{"compound": "rearranged F-containing amorphous HfO2 after adsorption of 5.0 HF/nm²", "system": "reaction HF(g) → HF(surface, split or whole), 1.20 nm² cell", "method": "HSE06//r²SCAN+rVV10", "remark": "not checked against measurements; a rebuilt layer, which a real surface needn't reach; one patch of a glass that a learned potential made", "mean reaction energy between zero coverage and this coverage [eV]": -1.04, "average reaction energy from 3.3 per nm² to this coverage [eV]": -0.82}
{"compound": "amorphous SiO2 with 4.1 OH per nm²", "system": "reaction [C11H19O2]* + Ru(EtCp)2 → EtCp* + [C11H19O2]Ru(EtCp)* (Ru(EtCp)2 = bis(ethylcyclopentadienyl)ruthenium) at a full inhibitor layer of 2,2,6,6-tetramethyl-3,5-heptanedione (enol) (bound by Hthd + OH* → C11H19O2* + H2O; 1.4 per nm²), less one molecule per cell,, 1.45 nm² cell", "method": "HSE06-D3(BJ)//r²SCAN+rVV10", "remark": "not checked against measurements; from a constrained structure, not a true saddle; one patch of a glass that a learned potential made; the slab has a lower form", "apparent barrier (transition state vs. separated reactants) [eV]": 5.89, "surface reaction barrier starting from the adsorbed state [eV]": 6.97}
{"compound": "[Pb(C4H4O6)(H2O)2] dissolved in water", "system": "square pyramidal, singlet, ligand bound by 1 alcohol OH and 2 carboxyl O, protonated at alcohol O and coordinated alcohol O; ligand, in any protonation state: L-tartrate", "method": "ωB97M-V/SMD//B3LYP-D4 with 12 explicit outer waters", "summed IAO partial charge of the outer waters [e]": -0.18}
{"compound": "Ge–Ge bond oxidation in GeH(GeH3)F-GeH3 (a germanium cluster model) by H2O2 in aqueous solution", "system": "3 further explicit waters, etchant at 1 mol/L, multistep oxidation", "method": "r²SCAN-D4/SMD//B3LYP-D4", "remark": "this method missed its lab check; ωB97M-V's barriers for Ge and SiGe are far above those from measured etch rates", "free energy of activation ΔG_act (25 °C, max. rise from reactants or any prior minimum) [kJ/mol]": 86.0, "log10 of the reaction rate per bond in 1/s from the Eyring equation at 25 °C with 1 M etchant": -2.3}
{"compound": "cubic Mo", "space_group": "Im-3m", "system": "in shear on (110) along [001], other stresses relaxed", "method": "r2SCAN", "interatomic distance of the Mo-Mo neighbours stretched most by the load at 0% strain in shear [Å]": 2.729, "interatomic distance of the Mo-Mo neighbours stretched most by the load at 1.4% strain in shear [Å]": 2.747, "interatomic distance of the Mo-Mo neighbours stretched most by the load at 3.5% strain in shear [Å]": 2.777, "interatomic distance of the Mo-Mo neighbours stretched most by the load at 7% strain in shear [Å]": 2.831, "interatomic distance of the Mo-Mo neighbours stretched most by the load at 10.5% strain in shear [Å]": 2.889, "interatomic distance of the Mo-Mo neighbours stretched most by the load at 14% strain in shear [Å]": 2.952}
{"compound": "gas-phase dissociation TiCp(OMe)2⁺ → TiCp(OMe) + OCH3⁺ (rearranged)", "method": "ωB97M-V//ωB97X-D3(BJ)", "remark": "not checked against measurements", "ΔE_diss(0 K) [eV]": 4.99}
{"compound": "orthorhombic Mg2Cu", "space_group": "Fddd", "system": "r2SCAN structure, axes a < b < c", "method": "r²SCAN + Boltzmann transport with a constant mean free path", "remark": "this method missed its lab check; the bands' parts of the mean Hall coefficient nearly cancel, so unequal scattering could change even its sign", "ordinary RH at 295 K (H ∥ a, low-field limit, negative if electron-like) [×10⁻¹⁰ m³/C]": 1.48, "low-field ordinary Hall constant at 295 K for a field applied along the b direction (positive if hole-like) [×10⁻¹⁰ m³/C]": 1.32, "ordinary Hall coefficient R0 in the low-field limit (T = 295 K, H ∥ c, negative for electrons) [×10⁻¹⁰ m³/C]": -3.72, "ordinary Hall coefficient R0 in the weak-field limit at 295 K, averaged over directions (negative for electron-like carriers) [×10⁻¹⁰ m³/C]": -0.303}
{"compound": "substitutional carbon defect (C_Si) near the SiO2-on-SiC interface (4H polytype, (1-100) plane)", "system": "2.0 Å into the 4H-SiC from interface 1, at a site bonded to 4 C", "method": "HSE06", "remark": "one site in one model; this method missed its lab check", "ε(0/-1) − E_VBM, a-SiO2 [eV]": 5.23, "trap level (0/-1) below EC of a-SiO2 [eV]": 2.24}
{"compound": "Ag", "space_group": "Fm-3m", "system": "interstitial H", "method": "RPBE", "remark": "not checked against measurements", "defect formation energy relative to the lowest-energy H site [eV]": 0.00}
{"compound": "gas-phase reaction AlH2(CH2CHCH2) → AlH(CH2CHCH2) + H", "method": "ωB97M-V//PBE0-D3(BJ)", "remark": "not checked against measurements", "molar enthalpy of reaction at 298 K [kJ/mol]": 348.9}
{"compound": "bare, unpassivated (110) RuAl", "system": "surface Ru atom (bonded to 6 Al and 4 Ru, and to S of the adsorbate; 0.1 Å above the adsorbate-free surface's top heavy atom; one of 2 alike) beside intact adsorbed SO2, coverage 1.00 per nm²", "method": "r²SCAN+rVV10", "distance from Ru to its nearest bonded Al neighbour [Å]": 2.53, "longest Ru–Al bond length [Å]": 2.75, "length of the shortest ruthenium–ruthenium bond [Å]": 2.90, "largest bond length d(Ru–Ru) [Å]": 3.02, "Ru(surface)-S(adsorbate) bond distance [Å]": 2.24}
{"compound": "GaN", "system": "complex of a Fe-for-Ga substitution and the N vacancy, charge 0, spin 2, about Cs symmetry, nucleus: N with 3 Ga at 1.92 to 1.95 Å and 1 Fe at 1.99 Å, 1.99 Å from the atom with the most spin", "method": "PBEsol on HSE06 geometries", "¹⁴N Fermi contact hyperfine constant [MHz]": 3.01, "nitrogen-14 anisotropic hyperfine parameter (A∥ − a)/2 [MHz]": 0.66, "¹⁴N quadrupole coupling constant e²qQ/h [MHz]": -0.73, "net unpaired spin inside the atomic Voronoi polyhedron [electrons]": 0.137}
{"compound": "B-Ta2O5", "space_group": "C2/c", "system": "Ar in an interstitial position", "method": "r²SCAN with HSE06 band edges", "remark": "a lower state may be missing; the carriers may be the host's own; the guest may have taken a host atom's site; such peaks were too low in GaN", "photoluminescence peak energy for radiative recombination of a conduction-band electron with the defect in charge state +3 [eV]": 2.24}
{"compound": "otherwise unpassivated Si(001)-2×1 surface", "system": "band of the symmetric Si-H stretch of SiH2 bonded to two Si (one mode per cell) at the reacting site before the step SiH2* → Si* + H2(g) (bridging the two atoms of one dimer (Si and Si)), 2.4 nm² cell", "method": "rev-vdW-DF2", "remark": "not checked against measurements", "infrared band strength per cell for out-of-plane polarisation [km/mol]": 34}
{"compound": "surface reaction Ta(NH)Cl4* → TaCl4* + NH* on the N termination of ε-phase TaN(10-11)", "method": "rev-vdW-DF2", "remark": "this method puts whole depositions too far uphill; a bond is so stretched that an adsorbate may be little more than its pieces", "reaction energy with each species adsorbed separately [eV]": -0.63}
{"compound": "the reaction SiBrI3* → SiBrI2* + I* on Si-terminated Mo3Si(110)", "method": "harmonic transition-state theory on RPBE//rev-vdW-DF2", "remark": "the barrier may be too low, as DFT didn't follow the whole path; it probably has a faster way to split", "log10 of the forward rate coefficient in s⁻¹ at 200 °C": 10.4, "log10 of the forward rate coefficient in s⁻¹ at 300 °C": 10.8, "log10 of the forward rate coefficient in s⁻¹ at 400 °C": 11.1, "log10(k_rev/s⁻¹) at 300 °C, per site at unit coverages": 4.7, "log10 of the probability of reaction per surface impingement from the gas at 300 °C": -0.2}